First-principles data

Task: estimate the r2SCAN+U result for CaCoFeF6 [P42nm].
Answer: zz component of the Ca electric-field-gradient tensor in its principal axis system 2.64 ×10²¹ V/m², Ca-site field-gradient asymmetry parameter 0.32, modulus of the calcium nuclear quadrupole coupling e²Qq/h 2.60 MHz, highest pure quadrupole resonance frequency of calcium 0.552 MHz, zz component of the Co electric-field-gradient tensor in its principal axis system -9.49 ×10²¹ V/m² and Co-site field-gradient asymmetry parameter 0.06

Q: What does r2SCAN give for CuPdSbSe3 [P212121]?
A: The rigidity modulus is 18.3 GPa, the elastic modulus (E) is 47.8 GPa, the Poisson's ratio σ is 0.30, the crystallographic density Dx is 6.38 g/cc, the inverse volume compressibility is 38.5 GPa and the universal elastic anisotropy (AU) is 0.75.